DFT results

compound & space group & system & method & remark & result \\
\hline
gas-phase ion-pair formation e⁻ + Hf(NEtMe) → Hf⁺ + NEtMe⁻ + e⁻ & - & - & ωB97M-V//ωB97X-D3(BJ) & not checked against measurements; spin-contaminated; an atom's spin-orbit lowering may be too small & thermochemical threshold energy at 0 K 9.72 eV \\
subsurface oxygen occupying an interstitial position in Al-terminated theta-CuAl2(001) & - & the most weakly bound atom of an adsorbed layer of 5.5 O atoms/nm² (4 per cell), with the others left on the surface, most stable site up to 2.15 Å deep & rev-vdW-DF2 & - & vibrational frequency of O in the fixed host (lowest of three modes) 339 cm⁻¹; vibrational frequency of O in the fixed host (middle of three modes) 422 cm⁻¹; vibrational frequency of O in the fixed host (highest of three modes) 574 cm⁻¹ \\
Mg_Ga–O_N complex at the 180° domain wall lying in the (10-10) plane of wurtzite GaN & - & the zigzag inversion boundary IDB*, charge 0, defect at (0.333, 0.667, 0) and (-0.333, 0.333, 0) of the non-polar parent's cell, one defect per 99 Å² of wall, wall moving held flat & r²SCAN+rVV10 & not checked against measurements & highest overall climb for the wall to pass the defect (easier direction) 3.741 eV; highest overall climb for the wall to pass the defect (harder direction) 3.747 eV; barrier for the same area of wall without the defect 3.439 eV \\
C substituting for O together with added F near the amorphous SiO2/amorphous InGaZnO4 interface (structural model 2) & - & 2.0 Å into the amorphous InGaZnO4 from interface 1 & HSE06 & one site in one model; includes a wider rearrangement of the stack; an unsure charge correction; not checked against measurements & passivation reaction energy (negative if exothermic) exchanging atoms with F2 molecules (Fermi level at mid-gap of amorphous InGaZnO4) -1.59 eV; passivation reaction energy (negative if exothermic) from HF, releasing 1/2 H2 (Fermi level at mid-gap of amorphous InGaZnO4) 1.31 eV \\
IrF adsorbed on Ir(211) precovered with 3.7 N per nm² & - & 1.09 nm² cell & optB88-vdW//rev-vdW-DF2 & the same calculation in rev-vdW-DF2 missed its lab check on clean surfaces & formation energy (against Ir(s), HF(g) and H2(g)) -0.01 eV; change in adsorption energy from the clean surface (positive if weaker) 0.30 eV \\
the gas-phase dissociative ionization e⁻ + Ge(hmds) → Ge⁺ + hmds + 2 e⁻ & - & hmds: bis(trimethylsilyl)amido & B2GP-PLYP-D3(BJ)//ωB97X-D3(BJ) & not checked against measurements & thermochemical threshold energy at 0 K 11.66 eV \\
aqueous cleavage of the Si-O bond of Si(OSi(OH)3)2(OH)-OSi(OH)3 (a cluster model of SiO2) by acid hydrolysis with H3O⁺ & - & 3 further explicit waters, etchant at 1 mol/L, associative path & ωB97M-V/SMD//B3LYP-D4 & this method missed its lab check; probably too high, as the hydronium must stay beside the bond & Gibbs energy barrier at 25 °C (largest rise from the reactants or any minimum reached first) 92.9 kJ/mol; log10 of the Eyring rate per bond in s⁻¹ (25 °C, 1 mol/L of etchant) -3.5; log10 of the second-order Eyring rate constant per bond in L mol⁻¹ s⁻¹ (25 °C, dilute limit) -3.5 \\
amorphous In-Ga-Zn-O (In:Ga:Zn = 1:3:2) & - & O atom (bonded to 1 In, 2 Ga and 1 Zn; to 2 Ga and 1 Zn without the defect; 2.41 Å from the defect) at an O vacancy holding one H (charge -1; as H on metal; the missing O was bonded to 2 In, 1 Ga and 1 Zn; nearest metals In at 2.0 Å, In at 2.2 Å, Ga at 2.2 Å, Zn at 2.3 Å and Ga at 3.5 Å) & HSE06 on r²SCAN geometries & such values missed their lab check; a learned potential made the glass; metals trap two of the electrons, and in HSE06 such forms are almost never as stable as charge +1 & quadrupole coupling C_Q of ¹⁷O -3.21 MHz \\
OH on a (2×1)-O overlayer at threefold hollows on Mo(110), θ_O = 1/2 ML & - & coverage 0.89 per nm², intact & r²SCAN+rVV10 & - & shortest bond from adsorbate O to surface Mo 2.10 Å; largest change in O-H bond length on adsorption -0.005 Å \\
dissociative electron capture by gaseous CHFCl to give CHCl⁻ and atomic fluorine & - & - & PBE0-D3(BJ)//ωB97X-D3(BJ) & not checked against measurements & thermochemical threshold energy at 0 K 3.71 eV \\
the gas-phase reaction ZrCl4(NH2Me) → ZrCl4 + MeNH2 & - & - & a collision-limit estimate on r²SCAN-D4//PBE0-D3(BJ) & not checked against measurements & log10 of an upper bound on the high-pressure rate constant in s⁻¹ (200 °C) 6.6; log10 of an upper bound on the high-pressure rate constant in s⁻¹ (300 °C) 8.5; log10 of an upper bound on the high-pressure rate constant in s⁻¹ (400 °C) 9.8 \\
gas-phase reaction AlH2(iPr) → AlH3 + propene & - & - & PBE0-D3(BJ) & not checked against measurements & reaction enthalpy at 298 K 110.7 kJ/mol; reaction entropy at 298 K and 1 bar 136 J/(mol K) \\
alpha-quartz silicon dioxide & - & C atom occupying an O lattice site paired with a Ge atom occupying a Si lattice site, charge 0, spin 1, about C1 symmetry, nucleus: O with 1 Si at 1.61 Å and 1 Ge at 1.74 Å, 2.96 Å from the atom with the most spin & DD-PBE0 on HSE06 geometries & - & isotropic ¹⁷O hyperfine coupling a -8.31 MHz; axial ¹⁷O hyperfine coupling b (A∥ = a + 2b) -2.42 MHz; quadrupole coupling eQVzz/h of ¹⁷O -6.48 MHz; net spin on the atom (in its Voronoi cell) 0.029 electrons \\
a 5-atom Cu cluster on monolayer MoTe2 & - & unreacted with the surface & rev-vdW-DF2 & the same calculation in r2SCAN+rVV10 missed its lab check & energy of the heaped or upright form less the flat-lying form 0.16 eV \\
amorphous Si3N4 with 4.3×10¹⁴ cm⁻² NH2 and 4.3×10¹⁴ cm⁻² NH & - & reaction N-[C4H8O]* + Hf(NEtMe)4 → N-Hf(NEtMe)3* + [C4H8O]NEtMe* (Hf(NEtMe)4 = tetrakis(ethylmethylamido)hafnium) at a full inhibitor layer of butanal (bound by butanal → C4H8O*; 0.9 per nm²), 1.16 nm² cell, gas at 10 Pa & transition-state theory on HSE06-D3(BJ)//r²SCAN+rVV10 & not checked against measurements; an unconfirmed saddle; crowded by its periodic images; its edge-sharing tetrahedra may be unusually reactive; one patch of a glass that a learned potential made; the product can fall back, so it assumes a further step that takes 1 s; the slab has a lower form; with estimated vibrations & log10 of the net rate per site in s⁻¹, ignoring competing reactions (150 °C) -24.1; log10 of the net rate per site in s⁻¹, ignoring competing reactions (250 °C) -20.5; log10 of the net rate per site in s⁻¹, ignoring competing reactions (350 °C) -18.1 \\
polar orthorhombic (Pca21) ZrO2 with Sc on 3.12% of the cation sites and Cl on 1.56% of the anion sites & - & stress-free, one quasi-random Zr31ScO63Cl cell, single domain, axis 1 the long one and 3 along the polarization as counted from fluorite & HSE06 & not checked against measurements & elastic constant C44 86 GPa; elastic constant C55 79 GPa; elastic constant C66 117 GPa \\
CH2_ads → CH_ads + H_ads on aluminum-terminated Al3Ta(110) & - & - & harmonic transition-state theory on optB88-vdW//rev-vdW-DF2 & the same calculation in rev-vdW-DF2 missed its lab check on barriers & log10 of the forward rate constant in s⁻¹ (200 °C) 4.3; log10 of the forward rate constant in s⁻¹ (300 °C) 5.9; log10 of the forward rate constant in s⁻¹ (400 °C) 7.0; log10 of the backward rate constant in s⁻¹ (300 °C, per site at unit coverages) 10.5 \\
orthorhombic hafnium diantimonide & Pnnm, No. 58 & r2SCAN structure, axes c < a < b & r²SCAN & - & mean Fermi velocity 4.20 ×10⁵ m/s \\
LaIn3 & Pm-3m & - & PBEsol + Boltzmann transport with electron-phonon scattering & the same calculation in r2SCAN missed its lab check & phonon-limited resistivity at 295 K 16.1 μΩ cm; electron mean free path at 295 K, as ρλ over the phonon-limited resistivity 7.50 nm \\
wurtzite AlN with Ga on 66.7% of the cation sites & - & stress-free, one quasi-random Ga32Al16N48 cell & HSE06 & - & longitudinal sound speed along c at open circuit 8.89 km/s \\
second transition state in the aqueous cleavage of the Si-O bond of Si(OSiH3)2Cl-OSiH3 (a cluster model of SiO2) by acid hydrolysis with H3O⁺ & - & 3 further explicit waters, etchant at 1 mol/L, associative path; at this point: Si-O breaks and 2 H transfers & B3LYP-D4/C-PCM & - & Si-O distance (bond to the leaving group) 2.325 Å; magnitude of the imaginary frequency 153 cm-1 \\
amorphous Al2O3 surface with OH at an areal density of 7.2 nm⁻² & - & C atom (bonded to 3 H and Al; one of 3 alike) of intact adsorbed AlMe3, coverage 0.90 per nm² & PBEsol ΔSCF on r²SCAN+rVV10 geometries & its lab check passed, but had no case like this; one small patch, and a learned potential made the glass; the surface is metastable, as it has a lower form; at best metastable, as a reacted form is lower; a bond of the surface opens & core-level C 1s binding energy (from the vacuum level of the adsorbate-free surface, calibrated to one measured line) 287.93 eV \\
*CH3NH → *CH3 + *NH on β-Mo2N(001) (Mo/N-terminated) & - & - & harmonic transition-state theory on rev-vdW-DF2 & this method missed its lab check on barriers & log10 of the forward rate constant in s⁻¹ (200 °C) -2.2; log10 of the forward rate constant in s⁻¹ (300 °C) 0.5; log10 of the forward rate constant in s⁻¹ (400 °C) 2.4; log10 of the backward rate constant in s⁻¹ (300 °C, per site at unit coverages) -5.3 \\
the gas-phase dissociative electron attachment e⁻ + Nb(NtBu)H2 → NbH2⁻ + NtBu & - & - & B2GP-PLYP-D3(BJ)//ωB97X-D3(BJ) & not checked against measurements & thermochemical threshold energy at 0 K 5.18 eV \\
amorphous HfSiO4 & - & one Kr atom, at one cell's bottleneck, in a ring of 1 Hf, 5 Si and 6 O atoms, centred 1.86 Å from the nearest atom of the undisturbed glass, closest contact Kr to O 2.58 Å & PBE0-D3(BJ) on r²SCAN+rVV10 geometries & not checked against measurements; a learned potential made the glass & barrier to permeation (highest point of the easiest path through the glass, relative to the free gas) 2.95 eV; barrier to diffusion (highest point of the easiest path through the glass, relative to the lowest site) 2.79 eV \\
gas-phase reaction Ru(CO)4(CNMe) → Ru(CO)3(CNMe) + CO & - & CNMe: methyl isocyanide & CCSD(T)//PBE0-D3(BJ) & - & bond dissociation enthalpy at 298 K 123.4 kJ/mol \\
otherwise H-passivated Si(001)-(2×1) surface & - & band of the Ge-C stretch of CH3 bonded to Ge (one mode per cell) at the reacting site after the step SiH3CH3(g) → SiH3* + CH3* (at neighbouring atoms of two dimers in one row (bare Ge and bare Ge)), 2.4 nm² cell & GGA-PBEsol & not checked against measurements; the product may have lower forms & infrared intensity (per cell, field normal to the surface) 2.2 km/mol \\
NH2/H-terminated AlN(10-10) (one NH2 on each top-layer Al, one H on each top-layer N) & - & O atom (in C3H9AlNO; bonded to C and Al; accepting 2 H bonds from N) of the adsorbed product of the step N-AlMe(OiPr)* + NH3 → N-Al(NH2)(OiPr)* + CH4 (earlier: AlMe2(OiPr) monomer binds at N-H and loses Me as CH4), coverage 1.08 per nm² & PBEsol ΔSCF on r²SCAN+rVV10 geometries & not checked against measurements; the product may have lower forms & core-level O 1s binding-energy shift (relative to O bonded to C and Al in gaseous AlMe2(OiPr)) -1.49 eV \\
HfO2(-111) (monoclinic, hydroxylated, terminal OH 2.3/nm², bridging OH 2.3/nm²) & - & band of the O-H stretch of hydrogen-bonded OH bonded to two Hf (2 modes per cell) at the reacting site before the step O-H* + HfBr4 → O-HfBr3* + HBr, 1.3 nm² cell & GGA-PBEsol & - & mean length of the stretching bonds 1.030 Å \\
4H-SiC(0001), with one H on each top Si atom, after adsorbing 4.1 HF per nm² & - & removal of one surface atom as SiF3(g), 0.98 nm² cell & RPBE//r²SCAN+rVV10 & not checked against measurements; a rebuilt layer, which a real surface needn't reach; an upper bound; on the hexagonally stacked one of this polytype's two terraces & removal energy (at the easiest site found, with any ligands taken from the surface) 3.52 eV \\
a free-standing (100) film of 8 cation layers cut from rock salt (Fm-3m) MgO & - & 2×2 cell, with 4 HF taken up on each face per 35 Å² cell & PBEsol on r²SCAN+rVV10 geometries & not checked against measurements; it may have no barrier to the lower form; sensitive to the arrangement of H; only metastable & magnitude of the difference between its faces' vacuum levels 2.26 eV \\
C_i near the SiO2/4H-SiC interface, polar (0001) and (000-1) faces & - & 0.7 Å into the 4H-SiC from interface 2, the C face, (000-1), of 4H-SiC against SiO2, bonded to 1 C + 3 Si at charge +2, bonded to 1 C + 1 H + 2 Si at charge -2, Fermi level at the VBM of 4H-SiC, against graphite & HISS & one site in one model; the defect moves or rebonds away from this site; its depth differs with its charge; not checked against measurements & formation energy (charge -1) 7.04 eV; formation energy (charge -2) 11.26 eV \\